DFT results

1. BaMn2O5Sr (space group No. 123), Zn atom occupying a Mn lattice site (ZnMn), 1 of 8 replaced: DFT (PBEsol) (remark: not the ground state) density of states within about 0.4 eV of the Fermi level 0.209 states/eV per atom, spin polarisation near the Fermi level 47.74 %, net spin moment of the cell 26.89 μB, largest spin moment on one atom 3.207 μB